Formula	System	Functional	Remark	Emission width at 0 K (electron capture at charge +1) [eV]	Emission width at 0 K (hole capture at charge 0) [eV]
4H-silicon carbide	Mg–C defect pair (Mg$_{\mathrm{Si}}$–C$_{\mathrm{i}}$), at the k site of the Si sublattice, magnetization 1 μB (charge state +1) and 0 μB (charge state 0), metastable geometry in charge state 0	HISS	it has rearranged away from the named sites; such values missed their lab check	0.42	0.53